c-BN, C_{B}-O_{N} associate, charge +1, spin 1/2, about C3v symmetry, nucleus: B with 1 O at 1.53 Å and 3 N at 1.53 to 1.55 Å, 2.91 Å from the atom with the most spin, mean of 3 alike by HSE06 (remark: in a test radical the isotropic part was over 25% off the all-electron value) => boron-11 hyperfine tensor eigenvalue closest to zero 0.89 MHz, middle ¹¹B hyperfine tensor eigenvalue (ordered by magnitude) -2.03 MHz, ¹¹B principal hyperfine component Azz (largest in magnitude) -2.63 MHz, core-polarization correction to the ¹¹B Fermi-contact hyperfine coupling -0.05 MHz